First-principles data

According to PET-MAD-S 1.6+D3(BJ) (machine-learned potential), rubidium cadmium zinc phosphide (Rb₂CdZnP₂) (space group #187) has a modulus of rigidity (Hill average) of 26.35 GPa, an aggregate Young's modulus Y (VRH) of 64.47 GPa, a C11 of 104.7 GPa, a C12 of 34.71 GPa, a C13 of 10.64 GPa and a C33 of 54.68 GPa.

According to MACE-MPA-0 (machine-learned potential), the Mg-In-Sn compound Mg₆InSn (space group #187) has a modulus of rigidity (Hill average) of 15.30 GPa, an aggregate Young's modulus Y (VRH) of 40.71 GPa, a C11 of 61.07 GPa, a C12 of 30.30 GPa, a C13 of 28.17 GPa and a C33 of 64.09 GPa.

At the DFT (r2SCAN) level, Co₄CuFeSc₂C₂ (space group #139) shows a modulus of rigidity (Hill average) of 96.58 GPa, an aggregate Young's modulus Y (VRH) of 252.2 GPa, a polycrystalline Poisson's ratio ν (Hill average) of 0.305, a longitudinal acoustic velocity (polycrystalline average) of 6.989 km/s, a S-wave velocity of the polycrystalline material of 3.699 km/s and a Debye temperature from elastic constants of 552.9 K.

At the PET-MAD-S 1.6 (machine-learned potential) level, Al₅Ga₂P₄As₃ (space group #160) shows a modulus of rigidity (Hill average) of 44.33 GPa, an aggregate Young's modulus Y (VRH) of 110.8 GPa, a C11 of 140.8 GPa, a C12 of 44.46 GPa, a C13 of 35.22 GPa and a C33 of 152.1 GPa.

At the PET-OMAD-S (machine-learned potential) level, the Mg-Pt-Cu compound Mg₂Pt₅Cu (space group #139) shows a modulus of rigidity (Hill average) of 75.51 GPa, an aggregate Young's modulus Y (VRH) of 198.0 GPa, a C11 of 291.1 GPa, a C12 of 95.01 GPa, a C13 of 144.8 GPa and a C33 of 222.4 GPa.

According to PET-OMAD-S (machine-learned potential), the Mg-Rh-Pd-Ga compound MgRhPdGa (space group #216) has a modulus of rigidity (Hill average) of 35.26 GPa, an aggregate Young's modulus Y (VRH) of 97.87 GPa, a C11 of 156.2 GPa, a C12 of 139.8 GPa, a C44 of 82.50 GPa and a polycrystalline Poisson's ratio ν (Hill average) of 0.388.

At the DFT (r2SCAN) level, Ti6PdSn (space group Pm-3) shows a modulus of rigidity (Hill average) of 61.69 GPa, an aggregate Young's modulus Y (VRH) of 160.1 GPa, a C11 of 231.7 GPa, a C12 of 81.92 GPa, a C44 of 54.19 GPa and a polycrystalline Poisson's ratio ν (Hill average) of 0.298.

At the MACE-MPA-0 (machine-learned potential) level, aluminum platinum silicide (AlPt₂Si₂) (space group #12) shows a modulus of rigidity (Hill average) of 57.37 GPa, an aggregate Young's modulus Y (VRH) of 154.3 GPa, a polycrystalline Poisson's ratio ν (Hill average) of 0.345, a longitudinal acoustic velocity (polycrystalline average) of 4.995 km/s, a S-wave velocity of the polycrystalline material of 2.432 km/s and a Debye temperature from elastic constants of 321.4 K.

According to PET-OMat-S (machine-learned potential), In₂GeSTe₂ (space group #156) has a modulus of rigidity (Hill average) of 15.18 GPa, an aggregate Young's modulus Y (VRH) of 39.89 GPa, a C11 of 70.05 GPa, a C12 of 31.97 GPa, a C13 of 25.84 GPa and a C33 of 36.29 GPa.

According to PET-MAD-S 1.6 (machine-learned potential), Ti₂Hf₂CN₃ (space group #47) has a modulus of rigidity (Hill average) of 159.2 GPa, an aggregate Young's modulus Y (VRH) of 392.9 GPa, a polycrystalline Poisson's ratio ν (Hill average) of 0.234, a longitudinal acoustic velocity (polycrystalline average) of 6.881 km/s, a S-wave velocity of the polycrystalline material of 4.054 km/s and a Debye temperature from elastic constants of 604.0 K.

According to PET-OMat-S (machine-learned potential), Ag2SiSTe2 (space group Cmc21) has a modulus of rigidity (Hill average) of 11.75 GPa, an aggregate Young's modulus Y (VRH) of 32.14 GPa, a polycrystalline Poisson's ratio ν (Hill average) of 0.368, a longitudinal acoustic velocity (polycrystalline average) of 3.243 km/s, a S-wave velocity of the polycrystalline material of 1.483 km/s and a Debye temperature from elastic constants of 164.8 K.

According to Stillinger-Weber (force field), cadmium mercury zinc selenide (CdHgZn₂Se₄) (space group #156) has a modulus of rigidity (Hill average) of 26.55 GPa, an aggregate Young's modulus Y (VRH) of 69.38 GPa, a C11 of 106.3 GPa, a C12 of 45.22 GPa, a C13 of 36.84 GPa and a C33 of 90.77 GPa.

At the PET-OMat-S+D3(BJ) (machine-learned potential) level, Al₂In₃P₃Sb₂ (space group #160) shows a modulus of rigidity (Hill average) of 26.51 GPa, an aggregate Young's modulus Y (VRH) of 68.95 GPa, a C11 of 94.76 GPa, a C12 of 39.34 GPa, a C13 of 34.44 GPa and a C33 of 113.3 GPa.

According to PET-MAD-S 1.6 (machine-learned potential), InCuSiSe₄ (space group #82) has a modulus of rigidity (Hill average) of 20.54 GPa, an aggregate Young's modulus Y (VRH) of 52.30 GPa, a C11 of 57.27 GPa, a C12 of 21.32 GPa, a C13 of 33.67 GPa and a C33 of 56.62 GPa.

At the PET-OMat-S (machine-learned potential) level, Al₄P₃As (space group #121) shows a modulus of rigidity (Hill average) of 45.07 GPa, an aggregate Young's modulus Y (VRH) of 113.5 GPa, a C11 of 120.2 GPa, a C12 of 57.72 GPa, a C13 of 57.99 GPa and a C33 of 119.6 GPa.

According to hybrid DFT (HSE06), Ca₃SrN₂F₂ (space group #166) has a modulus of rigidity (Hill average) of 44.43 GPa, an aggregate Young's modulus Y (VRH) of 109.7 GPa, a largest normal-mode wavenumber at the simulation cell's Brillouin-zone center of 519.6 cm^-1, an alloy formation enthalpy from the Fd-3m parent compounds Sr₂NF and Ca₂NF of 20.88 meV/atom, a polycrystalline Poisson's ratio ν (Hill average) of 0.234 and a longitudinal acoustic velocity (polycrystalline average) of 6.091 km/s.

According to DFT (LDA), Al4NP2As (space group R3m) has a modulus of rigidity (Hill average) of 41.93 GPa, an aggregate Young's modulus Y (VRH) of 109.6 GPa, a C11 of 145.6 GPa, a C12 of 72.75 GPa, a C13 of 53.13 GPa and a C33 of 205.3 GPa.

According to SevenNet-l3i5 (machine-learned potential), silver cadmium lead telluride (Ag₂CdPbTe₄) (space group #121) has a modulus of rigidity (Hill average) of 7.32 GPa, an aggregate Young's modulus Y (VRH) of 20.22 GPa, a C11 of 36.13 GPa, a C12 of 25.17 GPa, a C13 of 24.89 GPa and a C33 of 34.63 GPa.

At the SevenNet-0 (machine-learned potential) level, vanadium ruthenium cobalt silicide (VRuCoSi₃) (space group #160) shows a modulus of rigidity (Hill average) of 10.35 GPa, an aggregate Young's modulus Y (VRH) of 30.49 GPa, a C11 of 189.5 GPa, a C12 of 173.3 GPa, a C13 of 182.1 GPa and a C33 of 217.1 GPa.

At the PET-OMat-S (machine-learned potential) level, Mo2Ag2Cu (space group I4mm) shows a modulus of rigidity (Hill average) of 48.04 GPa, an aggregate Young's modulus Y (VRH) of 130.7 GPa, a C11 of 289.7 GPa, a C12 of 96.80 GPa, a C13 of 115.1 GPa and a C33 of 192.5 GPa.

At the SevenNet-0+D3(BJ) (machine-learned potential) level, Mg₂GeSe₄ (space group #227) shows a modulus of rigidity (Hill average) of 19.03 GPa, an aggregate Young's modulus Y (VRH) of 52.01 GPa, a C11 of 85.74 GPa, a C12 of 54.69 GPa, a C44 of 21.80 GPa and a polycrystalline Poisson's ratio ν (Hill average) of 0.367.

According to DFT (PBEsol), ScLuGe₂O₇ (space group #5) has a modulus of rigidity (Hill average) of 48.11 GPa, an aggregate Young's modulus Y (VRH) of 129.3 GPa, a polycrystalline Poisson's ratio ν (Hill average) of 0.344, a longitudinal acoustic velocity (polycrystalline average) of 6.013 km/s and a S-wave velocity of the polycrystalline material of 2.932 km/s.

According to MACE-MPA-0 (machine-learned potential), BaSr4Te5 (space group C2/m) has a modulus of rigidity (Hill average) of 21.32 GPa, an aggregate Young's modulus Y (VRH) of 52.76 GPa, a largest normal-mode wavenumber at the simulation cell's Brillouin-zone center of 126.6 cm^-1, a polycrystalline Poisson's ratio ν (Hill average) of 0.237, a longitudinal acoustic velocity (polycrystalline average) of 3.599 km/s and a S-wave velocity of the polycrystalline material of 2.112 km/s.

At the DFT (r2SCAN) level, yttrium lutetium scandium oxide (YLu₂ScO₆) (space group #1) shows a modulus of rigidity (Hill average) of 72.83 GPa, an aggregate Young's modulus Y (VRH) of 190.2 GPa, a polycrystalline Poisson's ratio ν (Hill average) of 0.306, a longitudinal acoustic velocity (polycrystalline average) of 6.069 km/s and a S-wave velocity of the polycrystalline material of 3.208 km/s.

At the MACE-MPA-0 (machine-learned potential) level, molybdenum titanium carbide (Mo₃TiC₄) (space group #65) shows a modulus of rigidity (Hill average) of 160.4 GPa, an aggregate Young's modulus Y (VRH) of 415.4 GPa, a polycrystalline Poisson's ratio ν (Hill average) of 0.295, a longitudinal acoustic velocity (polycrystalline average) of 8.458 km/s, a S-wave velocity of the polycrystalline material of 4.561 km/s and a Debye temperature from elastic constants of 696.0 K.

According to PET-OMAD-S (machine-learned potential), magnesium tantalum nitride (Mg₂TaN₃) (space group #36) has a modulus of rigidity (Hill average) of 49.25 GPa, an aggregate Young's modulus Y (VRH) of 130.6 GPa, a polycrystalline Poisson's ratio ν (Hill average) of 0.325, a longitudinal acoustic velocity (polycrystalline average) of 5.774 km/s, a S-wave velocity of the polycrystalline material of 2.938 km/s and a Debye temperature from elastic constants of 415.1 K.

According to PET-OMat-S (machine-learned potential), the Mo-Rh-Ga compound MoRh₃Ga₂ (space group #123) has a modulus of rigidity (Hill average) of 89.81 GPa, an aggregate Young's modulus Y (VRH) of 235.0 GPa, a C11 of 350.4 GPa, a C12 of 100.7 GPa, a C13 of 171.2 GPa and a C33 of 256.3 GPa.

According to DFT (r2SCAN), the K-Sr-Mg compound KSrMg₄ (space group #216) has a modulus of rigidity (Hill average) of 13.41 GPa, an aggregate Young's modulus Y (VRH) of 33.59 GPa, a C11 of 37.52 GPa, a C12 of 15.14 GPa, a C44 of 15.13 GPa and a polycrystalline Poisson's ratio ν (Hill average) of 0.252.

At the PET-OMat-S (machine-learned potential) level, the Co-Rh compound Co₃Rh (space group #221) shows a modulus of rigidity (Hill average) of 86.51 GPa, an aggregate Young's modulus Y (VRH) of 208.9 GPa, a C11 of 182.1 GPa, a C12 of 87.67 GPa, a C44 of 129.7 GPa and a polycrystalline Poisson's ratio ν (Hill average) of 0.208.

At the EAM (force field) level, AuAgCu (space group I4mm) shows a modulus of rigidity (Hill average) of 38.21 GPa, an aggregate Young's modulus Y (VRH) of 104.6 GPa, a C11 of 196.1 GPa, a C12 of 88.27 GPa, a C13 of 118.6 GPa and a C33 of 150.1 GPa.

According to DFT (PBEsol), strontium aluminum tantalum oxide (Sr₂AlTaO₆) (space group #123) has a modulus of rigidity (Hill average) of 118.5 GPa, an aggregate Young's modulus Y (VRH) of 291.8 GPa, a polycrystalline Poisson's ratio ν (Hill average) of 0.232, a longitudinal acoustic velocity (polycrystalline average) of 7.156 km/s and a S-wave velocity of the polycrystalline material of 4.228 km/s.

At the SevenNet-0 (machine-learned potential) level, Zn2Sn2P3Sb (space group C2) shows a modulus of rigidity (Hill average) of 19.09 GPa, an aggregate Young's modulus Y (VRH) of 51.43 GPa, a polycrystalline Poisson's ratio ν (Hill average) of 0.347, a longitudinal acoustic velocity (polycrystalline average) of 4.120 km/s, a S-wave velocity of the polycrystalline material of 1.994 km/s and a Debye temperature from elastic constants of 227.6 K.